{"formula": "CsMn(HSO₄)(SO₄)·2H₂O", "sg": "P1, triclinic", "xc": "HSE06", "computed energy gap [eV]": 5.63}
{"formula": "AsS₂", "sg": "P-1, triclinic", "xc": "GW (G₀W₀@r2SCAN)", "computed energy gap [eV]": 2.42}
{"formula": "NpRhBa₂S₆", "sg": "C2/m, monoclinic", "xc": "HSE06", "computed energy gap [eV]": 0.99}
{"formula": "SnTi₃O₈", "sg": "Immm, orthorhombic", "xc": "HSE06", "computed energy gap [eV]": 3.38}
{"formula": "Sr2SnTe2S2", "sg": "P21/m", "xc": "HSE06", "computed energy gap [eV]": 0.94}
{"formula": "CrRb₂O₃", "sg": "C2/c, monoclinic", "xc": "HSE06", "computed energy gap [eV]": 3.44}
{"formula": "Sc2Co3Pt", "sg": "R-3m", "xc": "r2SCAN", "computed energy gap [eV]": 0.00}
{"formula": "Pb₂AgLiBr₆", "sg": "R3, rhombohedral", "xc": "r2SCAN+rVV10", "computed energy gap [eV]": 3.35}
{"formula": "Ti3InC", "sg": "Cmcm", "xc": "r2SCAN", "computed energy gap [eV]": 0.00}
{"formula": "RbPoS3", "sg": "P-1", "xc": "HSE06", "computed energy gap [eV]": 1.60}
{"formula": "Heusler Rh₂LiSi", "xc": "r2SCAN", "computed energy gap [eV]": 0.00}
{"formula": "Ra₂PtCmO₆", "sg": "Fm-3m, cubic", "xc": "HSE06", "computed energy gap [eV]": 0.00}